First-principles data

With rVV10, we obtain for an As_Se center (site 1 of 3) in ordered WS0.5Se1.5 [No. 25] (sublattice concentration 1/12) a substitution energy of 1.5 eV.